Computed values

With r2SCAN+rVV10, we obtain for CuGaS2(103) on a CuBSe2(103) substrate a work of separation per unit area of 1.71 J/m2, a shortest distance across the interface of 1.93 Å and a potential step due to the interface dipole of 0.479 eV. With r2SCAN+rVV10, we obtain for Fddd InOF(101) on Pnma SrH2(011) a work of separation per unit area of 1.70 J/m2, a shortest distance across the interface of 1.80 Å and a potential step due to the interface dipole of 1.34 eV. With r2SCAN+rVV10, we obtain for SnF3(100) on a ScPdSb(100) substrate a work of separation per unit area of 0.860 J/m2, a shortest distance across the interface of 2.05 Å and a potential step due to the interface dipole of 1.03 eV. Calculations on ZnO(10-10) on a SiC(111)B (F-43m) substrate with r2SCAN+rVV10 yield a work of separation per unit area of 3.58 J/m2, a shortest distance across the interface of 1.66 Å and a potential step due to the interface dipole of -0.921 eV. Calculations on P63/mcm Nb5N6(0001) on Fm-3m Cu(111) with r2SCAN+rVV10 yield a work of separation per unit area of 2.47 J/m2, a shortest distance across the interface of 2.71 Å and a work function of Nb5N6 minus that of Cu of -1.36 eV. Calculations on Ba3In2O6(001) on a cubic CdS(100) substrate with r2SCAN+rVV10 yield a work of separation per unit area of 0.852 J/m2, a shortest distance across the interface of 2.20 Å and a potential step due to the interface dipole of -1.54 eV. Calculations on CaO(100) on a BeS(100) substrate with r2SCAN+rVV10 yield a work of separation per unit area of 1.76 J/m2, a shortest distance across the interface of 1.55 Å and a potential step due to the interface dipole of -2.86 eV. With r2SCAN+rVV10, we obtain for SrF2(111) on a SrN2O6(111) substrate a work of separation per unit area of 0.293 J/m2, a shortest distance across the interface of 2.65 Å and a potential step due to the interface dipole of -0.560 eV. Calculations on Mo2C(010) on a Li2Te(111) substrate with r2SCAN+rVV10 (remark: this method failed a lab check: work of separation) yield a work of separation per unit area of 1.41 J/m2. Calculations on Al(110) on a BaSiF6(11-20) substrate with r2SCAN+rVV10 (remark: this method failed a lab check: work of separation) yield a work of separation per unit area of 0.264 J/m2. With r2SCAN+rVV10, we obtain for cubic CuI(100) on a NdSe2(100) substrate a work of separation per unit area of 0.723 J/m2, a shortest distance across the interface of 2.48 Å and a potential step due to the interface dipole of 0.244 eV. Calculations on SrTiO3(110) on a RuSb2(110) substrate with r2SCAN+rVV10 yield a work of separation per unit area of 0.590 J/m2, a shortest distance across the interface of 2.08 Å and a potential step due to the interface dipole of -0.522 eV. With r2SCAN+rVV10, we obtain for BaF2(110) on an InAs(110) substrate a work of separation per unit area of 0.627 J/m2, a shortest distance across the interface of 2.25 Å and a potential step due to the interface dipole of -2.16 eV. With r2SCAN+rVV10, we obtain for Hf2Si(001) on a CaS(100) substrate (remark: this method failed a lab check: work of separation) a work of separation per unit area of 1.19 J/m2. Calculations on KMgF3(110) on a SrSnO3(001) substrate, lattice match 3 with r2SCAN+rVV10 yield a work of separation per unit area of 2.19 J/m2, a shortest distance across the interface of 1.99 Å and a potential step due to the interface dipole of -0.176 eV. With r2SCAN+rVV10, we obtain for Ir2Si(010) on a B(01-12) substrate (remark: this method failed a lab check: work of separation) a work of separation per unit area of 3.47 J/m2. Calculations on CaS(100) on a ZnAl2Se4(100) substrate with r2SCAN+rVV10 yield a work of separation per unit area of 0.226 J/m2, a shortest distance across the interface of 3.36 Å and a potential step due to the interface dipole of 0.143 eV. With r2SCAN+rVV10, we obtain for GdAlO3(110) on a rhombohedral LaAlO3(10-11) substrate, lattice match 4 a work of separation per unit area of 4.25 J/m2, a shortest distance across the interface of 1.89 Å and a potential step due to the interface dipole of 0.593 eV. Calculations on Pnma PbCl2(001) on P63mc CdSe(0001)A with r2SCAN+rVV10 yield a work of separation per unit area of 0.462 J/m2, a shortest distance across the interface of 2.75 Å and a potential step due to the interface dipole of -0.475 eV. With r2SCAN+rVV10, we obtain for Im-3m Fe(110) on I-42m Zr3GeO8(103) (remark: this method failed a lab check: work of separation) a work of separation per unit area of 2.30 J/m2. With r2SCAN+rVV10, we obtain for P63/mcm Nb5N6(0001) on F-43m InSb(111)B, fit 2 (remark: this method failed a lab check: work of separation) a work of separation per unit area of 1.65 J/m2. Calculations on P63/mmc V2AlC(0001) on P63/m Si3N4(0001) with r2SCAN+rVV10 (remark: this method failed a lab check: work of separation) yield a work of separation per unit area of 4.35 J/m2. Calculations on Al(100) on a Nb3Te(100) substrate, lattice match 3 with r2SCAN+rVV10 yield a work of separation per unit area of 3.39 J/m2, a shortest distance across the interface of 2.72 Å and a work function of Al minus that of Nb3Te of 0.562 eV. With r2SCAN+rVV10, we obtain for Im-3m Mo(110) on P21/c HfO2(10-1) (remark: this method failed a lab check: work of separation) a work of separation per unit area of 1.81 J/m2.